{"formula": "the second intermediate in the aqueous oxidation of the Si-Si bond of SiH2(OH)-Si(SiH3)2GeH3 (a cluster model of SiGe) by H2O2", "case": "3 further explicit waters, etchant at 1 mol/L, multistep oxidation; at this point: adduct", "xc": "ωB97M-V/SMD//B3LYP-D4", "Wiberg bond order between the central Si and the leaving Si": 0.94, "intrinsic atomic orbital (IAO) charge on the Si center [e]": 0.85, "leaving Si atom charge (IAO) [e]": -0.18}
{"formula": "aqueous SiF-Si under the dimer of a nine-atom cage cut from Si(100) and capped with H", "case": "prior to attack on the bond marked by the dash", "xc": "ωB97M-V/SMD//B3LYP-D4", "Wiberg bond order between the central Si and the leaving Si": 0.96, "intrinsic atomic orbital (IAO) charge on the Si center [e]": 0.60, "leaving Si atom charge (IAO) [e]": 0.20, "ε_HOMO [eV]": -8.915, "lowest virtual orbital energy εL (possibly a diffuse state) [eV]": -0.143}
{"formula": "second intermediate in the aqueous cleavage of the Si-Si bond of SiH3-SiH3 (a cluster model of silicon) by F⁻", "case": "3 further explicit waters, etchant at 1 mol/L, associative path; at this point: with the bond broken and a new group on the center", "xc": "ωB97M-V/SMD//B3LYP-D4", "Wiberg bond order between the central Si and the leaving Si": 0.05, "intrinsic atomic orbital (IAO) charge on the Si center [e]": 1.05, "leaving Si atom charge (IAO) [e]": -0.26, "bond order (Wiberg) of the new Si–F linkage": 0.57}
{"formula": "first intermediate in the aqueous cleavage of the Si-Si bond of SiH-Si across the dimer of a nine-atom cage cut from Si(100) and capped with H (a cluster model of silicon) by HF2⁻", "case": "3 further explicit waters, etchant at 1 mol/L, associative path; at this point: adduct", "xc": "ωB97M-V/SMD//B3LYP-D4", "Wiberg bond order between the central Si and the leaving Si": 0.94, "intrinsic atomic orbital (IAO) charge on the Si center [e]": 0.37, "leaving Si atom charge (IAO) [e]": 0.04, "bond order (Wiberg) of the new Si–F linkage": 0.26}
{"formula": "second transition state in the aqueous oxidation of the Si-Si bond of SiHF-Si on an edge of a ten-atom cage cut from silicon and capped with H, as on a (100) face (a cluster model of silicon) by HO2⁻", "case": "3 further explicit waters, etchant at 1 mol/L, multistep oxidation; at this point: Si-O forms, Si-Si breaks, O-O breaks and H transfer", "xc": "ωB97M-V/SMD//B3LYP-D4", "Wiberg bond order between the central Si and the leaving Si": 0.63, "intrinsic atomic orbital (IAO) charge on the Si center [e]": 1.03, "leaving Si atom charge (IAO) [e]": -0.04}
{"formula": "first transition state in the aqueous cleavage of the Si-Si bond of SiH2(OH)-SiH2CH3 (a cluster model of carbon-doped silicon) by HF", "case": "3 further explicit waters, etchant at 1 mol/L, associative path; at this point: Si-F forms and 2 H transfers", "xc": "ωB97M-V/SMD//B3LYP-D4", "Wiberg bond order between the central Si and the leaving Si": 0.94, "intrinsic atomic orbital (IAO) charge on the Si center [e]": 0.86, "leaving Si atom charge (IAO) [e]": 0.55, "Wiberg bond index of the forming Si–F bond": 0.29}
{"formula": "intermediate in the aqueous cleavage of the Si-Si bond of SiH-Si at a corner of a ten-atom cage cut from silicon and capped with H, as on a (111) face (a cluster model of silicon) by OH⁻", "case": "3 further explicit waters, etchant at 1 mol/L, direct path with no adduct; at this point: with the bond broken and a new group on the center", "xc": "ωB97M-V/SMD//B3LYP-D4", "Wiberg bond order between the central Si and the leaving Si": 0.36, "intrinsic atomic orbital (IAO) charge on the Si center [e]": 0.58, "leaving Si atom charge (IAO) [e]": -0.17, "bond order (Wiberg) of the new Si–O linkage": 0.56}
{"formula": "the intermediate in the aqueous oxidation of the Si-Si bond of SiH-Si under the dimer of a nine-atom cage cut from Si(100) and capped with H (a cluster model of silicon) by HO2⁻", "case": "3 further explicit waters, etchant at 1 mol/L, multistep oxidation; at this point: with the bond whole", "xc": "ωB97M-V/SMD//B3LYP-D4", "Wiberg bond order between the central Si and the leaving Si": 0.90, "intrinsic atomic orbital (IAO) charge on the Si center [e]": -0.01, "leaving Si atom charge (IAO) [e]": 0.58}
{"formula": "second transition state in the aqueous oxidation of the Si-Si bond of SiH(OH)2-SiH3 (a cluster model of silicon) by peracetic acid", "case": "3 further explicit waters, etchant at 1 mol/L, multistep oxidation; at this point: Si-O forms, Si-Si breaks, O-O breaks and H transfer", "xc": "ωB97M-V/SMD//B3LYP-D4", "Wiberg bond order between the central Si and the leaving Si": 0.79, "intrinsic atomic orbital (IAO) charge on the Si center [e]": 1.30, "leaving Si atom charge (IAO) [e]": 0.29}
{"formula": "first transition state in the aqueous oxidation of the Si-Si bond of SiH2(OH)-SiH2SiH3 (a cluster model of silicon) by H2O2", "case": "3 further explicit waters, etchant at 1 mol/L, multistep oxidation; at this point: Si-O forms and H transfer", "xc": "ωB97M-V/SMD//B3LYP-D4", "Wiberg bond order between the central Si and the leaving Si": 0.91, "intrinsic atomic orbital (IAO) charge on the Si center [e]": 0.90, "leaving Si atom charge (IAO) [e]": 0.14, "Wiberg bond index of the forming Si–O bond": 0.33}
{"formula": "second transition state in the aqueous cleavage of the Si-Si bond of Si(OH)3-SiH2OH (a cluster model of silicon) by HF2⁻", "case": "3 further explicit waters, etchant at 1 mol/L, associative path; at this point: Si-Si breaks", "xc": "ωB97M-V/SMD//B3LYP-D4", "Wiberg bond order between the central Si and the leaving Si": 0.27, "intrinsic atomic orbital (IAO) charge on the Si center [e]": 1.88, "leaving Si atom charge (IAO) [e]": 0.22}
{"formula": "second transition state in the aqueous cleavage of the Si-Si bond of Si(OSiH3)2(SiH3)-SiH3 (a cluster model of silicon under its native oxide) by HF", "case": "3 further explicit waters, etchant at 1 mol/L, associative path; at this point: Si-Si breaks and 2 H transfers", "xc": "ωB97M-V/SMD//B3LYP-D4", "Wiberg bond order between the central Si and the leaving Si": 0.13, "intrinsic atomic orbital (IAO) charge on the Si center [e]": 1.52, "leaving Si atom charge (IAO) [e]": -0.28}
{"formula": "the first transition state in the aqueous oxidation of the Si-Si bond of Si(SiH3)2(OH)-SiH3 (a cluster model of silicon) by peracetic acid with HF", "case": "3 further explicit waters, etchant at 1 mol/L, its parts already together, multistep oxidation; at this point: Si-O forms and H transfer", "xc": "ωB97M-V/SMD//B3LYP-D4", "Wiberg bond order between the central Si and the leaving Si": 0.93, "intrinsic atomic orbital (IAO) charge on the Si center [e]": 0.64, "leaving Si atom charge (IAO) [e]": 0.34, "Wiberg bond index of the forming Si–O bond": 0.29}
{"formula": "first transition state in the aqueous oxidation of the Si-Si bond of SiHF2-SiH3 (a cluster model of silicon) by H2O2", "case": "3 further explicit waters, etchant at 1 mol/L, multistep oxidation; at this point: Si-O forms and H transfer", "xc": "ωB97M-V/SMD//B3LYP-D4", "Wiberg bond order between the central Si and the leaving Si": 0.91, "intrinsic atomic orbital (IAO) charge on the Si center [e]": 1.30, "leaving Si atom charge (IAO) [e]": 0.31, "Wiberg bond index of the forming Si–O bond": 0.36}
{"formula": "first transition state in the aqueous oxidation of the Si-Si bond of SiH(OH)-SiH2 in the ring SiH(OH)(SiH2)4 (a cluster model of amorphous silicon) by peracetic acid", "case": "3 further explicit waters, etchant at 1 mol/L, multistep oxidation; at this point: Si-O forms", "xc": "ωB97M-V/SMD//B3LYP-D4", "Wiberg bond order between the central Si and the leaving Si": 0.94, "intrinsic atomic orbital (IAO) charge on the Si center [e]": 0.73, "leaving Si atom charge (IAO) [e]": 0.18, "Wiberg bond index of the forming Si–O bond": 0.23}
{"formula": "first transition state in the aqueous cleavage of the Si-Si bond of Si(OH)-Si across the dimer of a nine-atom cage cut from Si(100) and capped with H (a cluster model of silicon) by F⁻", "case": "3 further explicit waters, etchant at 1 mol/L, associative path; at this point: Si-F forms", "xc": "ωB97M-V/SMD//B3LYP-D4", "Wiberg bond order between the central Si and the leaving Si": 0.91, "intrinsic atomic orbital (IAO) charge on the Si center [e]": 0.58, "leaving Si atom charge (IAO) [e]": -0.03, "Wiberg bond index of the forming Si–F bond": 0.05}
{"formula": "the second transition state in the aqueous cleavage of the Si-Si bond of Si(OH)3-SiH3 (a cluster model of silicon) by water (helped by NH3)", "case": "3 further explicit waters, etchant at 1 mol/L, associative path; at this point: Si-Si breaks", "xc": "ωB97M-V/SMD//B3LYP-D4", "Wiberg bond order between the central Si and the leaving Si": 0.38, "intrinsic atomic orbital (IAO) charge on the Si center [e]": 1.79, "leaving Si atom charge (IAO) [e]": -0.17}
{"formula": "the first transition state in the aqueous oxidation of the Si-Si bond of Si(GeH3)(SiH3)(OH)-SiH3 (a cluster model of SiGe) by H2O2", "case": "3 further explicit waters, etchant at 1 mol/L, multistep oxidation; at this point: Si-O forms and H transfer", "xc": "ωB97M-V/SMD//B3LYP-D4", "Wiberg bond order between the central Si and the leaving Si": 0.93, "intrinsic atomic orbital (IAO) charge on the Si center [e]": 0.68, "leaving Si atom charge (IAO) [e]": 0.34, "Wiberg bond index of the forming Si–O bond": 0.32}
{"formula": "first transition state in the aqueous cleavage of the Si-Si bond of SiH2-SiH2 in the ring SiH2(SiH2)5 (a cluster model of amorphous silicon) by OH⁻", "case": "3 further explicit waters, etchant at 1 mol/L, associative path; at this point: Si-O forms", "xc": "ωB97M-V/SMD//B3LYP-D4", "Wiberg bond order between the central Si and the leaving Si": 0.98, "intrinsic atomic orbital (IAO) charge on the Si center [e]": 0.31, "leaving Si atom charge (IAO) [e]": 0.22, "Wiberg bond index of the forming Si–O bond": 0.16}
{"formula": "transition state in the aqueous cleavage of the Si-Si bond of Si(SiH3)2(OH)-SiH3 (a cluster model of silicon) by water", "case": "no further explicit waters, etchant at 1 mol/L, direct path with no adduct; at this point: Si-O forms, Si-Si breaks and H transfer", "xc": "ωB97M-V/SMD//B3LYP-D4", "Wiberg bond order between the central Si and the leaving Si": 0.26, "intrinsic atomic orbital (IAO) charge on the Si center [e]": 0.91, "leaving Si atom charge (IAO) [e]": -0.18, "Wiberg bond index of the forming Si–O bond": 0.47}
{"formula": "intermediate in the aqueous cleavage of the Si-Si bond of Si(SiH3)F2-SiH3 (a cluster model of silicon) by HO2⁻ (keeping its O-O bond)", "case": "3 further explicit waters, etchant at 1 mol/L, associative path; at this point: adduct", "xc": "ωB97M-V/SMD//B3LYP-D4", "Wiberg bond order between the central Si and the leaving Si": 0.89, "intrinsic atomic orbital (IAO) charge on the Si center [e]": 1.18, "leaving Si atom charge (IAO) [e]": 0.30, "bond order (Wiberg) of the new Si–O linkage": 0.53}
{"formula": "first intermediate in the aqueous cleavage of the Si-Si bond of SiHF2-SiH3 (a cluster model of silicon) by OH⁻", "case": "3 further explicit waters, etchant at 1 mol/L, associative path; at this point: adduct", "xc": "ωB97M-V/SMD//B3LYP-D4", "Wiberg bond order between the central Si and the leaving Si": 0.90, "intrinsic atomic orbital (IAO) charge on the Si center [e]": 1.32, "leaving Si atom charge (IAO) [e]": 0.26, "bond order (Wiberg) of the new Si–O linkage": 0.67}
{"formula": "first intermediate in the aqueous cleavage of the Si-Si bond of Si(OH)F-Si on an edge of a ten-atom cage cut from silicon and capped with H, as on a (100) face (a cluster model of silicon) by OH⁻", "case": "3 further explicit waters, etchant at 1 mol/L, associative path; at this point: adduct", "xc": "ωB97M-V/SMD//B3LYP-D4", "Wiberg bond order between the central Si and the leaving Si": 0.74, "intrinsic atomic orbital (IAO) charge on the Si center [e]": 1.30, "leaving Si atom charge (IAO) [e]": -0.11}
{"formula": "the intermediate in the aqueous cleavage of the Si-Si bond of SiH(OSiH3)(SiH3)-SiH3 (a cluster model of silicon's native oxide) by HF", "case": "3 further explicit waters, etchant at 1 mol/L, associative path; at this point: adduct", "xc": "ωB97M-V/SMD//B3LYP-D4", "Wiberg bond order between the central Si and the leaving Si": 0.95, "intrinsic atomic orbital (IAO) charge on the Si center [e]": 0.75, "leaving Si atom charge (IAO) [e]": 0.34, "bond order (Wiberg) of the new Si–F linkage": 0.41}
{"formula": "second transition state in the aqueous cleavage of the Si-Si bond of Si(OSiH3)3-SiH3 (a cluster model of silicon under its native oxide) by HF", "case": "3 further explicit waters, etchant at 1 mol/L, associative path; at this point: Si-Si breaks", "xc": "ωB97M-V/SMD//B3LYP-D4", "Wiberg bond order between the central Si and the leaving Si": 0.26, "intrinsic atomic orbital (IAO) charge on the Si center [e]": 1.88, "leaving Si atom charge (IAO) [e]": -0.17}
{"formula": "transition state in the aqueous oxidation of the Si-Si bond of Si(OH)3-SiH2BH3⁻ (a cluster model of boron-doped silicon) by peracetic acid", "case": "3 further explicit waters, etchant at 1 mol/L, one-step oxidation; at this point: 2 Si-O bonds form, Si-Si breaks, O-O breaks and 2 H transfers", "xc": "ωB97M-V/SMD//B3LYP-D4", "Wiberg bond order between the central Si and the leaving Si": 0.75, "intrinsic atomic orbital (IAO) charge on the Si center [e]": 1.52, "leaving Si atom charge (IAO) [e]": 0.29, "Wiberg bond index of the forming Si–O bond": 0.26}
{"formula": "the first transition state in the aqueous cleavage of the Si-Si bond of Si(SiH3)2F-SiH3 (a cluster model of silicon) by HF", "case": "3 further explicit waters, etchant at 1 mol/L, associative path; at this point: Si-F forms and H transfer", "xc": "ωB97M-V/SMD//B3LYP-D4", "Wiberg bond order between the central Si and the leaving Si": 0.97, "intrinsic atomic orbital (IAO) charge on the Si center [e]": 0.57, "leaving Si atom charge (IAO) [e]": 0.39, "Wiberg bond index of the forming Si–F bond": 0.14}
{"formula": "Si(GeH3)2(OH)–SiH3 in an aqueous environment", "case": "prior to attack on the bond marked by the dash", "xc": "ωB97M-V/SMD//B3LYP-D4", "Wiberg bond order between the central Si and the leaving Si": 0.97, "intrinsic atomic orbital (IAO) charge on the Si center [e]": 0.59, "leaving Si atom charge (IAO) [e]": 0.39, "ε_HOMO [eV]": -9.068, "lowest virtual orbital energy εL (possibly a diffuse state) [eV]": 0.810}
{"formula": "the second transition state in the aqueous cleavage of the Si-Si bond of SiH3-SiH3 (a cluster model of silicon) by water (helped by NH3)", "case": "3 further explicit waters, etchant at 1 mol/L, associative path; at this point: Si-Si breaks", "xc": "ωB97M-V/SMD//B3LYP-D4", "Wiberg bond order between the central Si and the leaving Si": 0.31, "intrinsic atomic orbital (IAO) charge on the Si center [e]": 0.89, "leaving Si atom charge (IAO) [e]": -0.20}
{"formula": "first intermediate in the aqueous cleavage of the Si-Si bond of SiH(OH)-SiH2 in the ring SiH(OH)(SiH2)3 (a cluster model of amorphous silicon) by HF2⁻", "case": "3 further explicit waters, etchant at 1 mol/L, associative path; at this point: adduct", "xc": "ωB97M-V/SMD//B3LYP-D4", "Wiberg bond order between the central Si and the leaving Si": 0.92, "intrinsic atomic orbital (IAO) charge on the Si center [e]": 0.93, "leaving Si atom charge (IAO) [e]": 0.13, "bond order (Wiberg) of the new Si–F linkage": 0.37}
{"formula": "the second transition state in the aqueous oxidation of the Si-Si bond of Si(SiH3)2(OH)-SiH3 (a cluster model of silicon) by HO2⁻", "case": "6 further explicit waters, etchant at 1 mol/L, multistep oxidation; at this point: Si-O forms, Si-Si breaks, O-O breaks and H transfer", "xc": "ωB97M-V/SMD//B3LYP-D4", "Wiberg bond order between the central Si and the leaving Si": 0.67, "intrinsic atomic orbital (IAO) charge on the Si center [e]": 0.79, "leaving Si atom charge (IAO) [e]": 0.23}
{"formula": "second transition state in the aqueous oxidation of the Si-Si bond of SiH(SiH3)2-SiH3 (a cluster model of silicon) by H2O2 with NH3", "case": "3 further explicit waters, etchant at 1 mol/L, its parts already together, multistep oxidation; at this point: Si-O forms, Si-Si breaks, O-O breaks and H transfer", "xc": "ωB97M-V/SMD//B3LYP-D4", "Wiberg bond order between the central Si and the leaving Si": 0.65, "intrinsic atomic orbital (IAO) charge on the Si center [e]": -0.02, "leaving Si atom charge (IAO) [e]": 0.69, "Wiberg bond index of the forming Si–O bond": 0.19}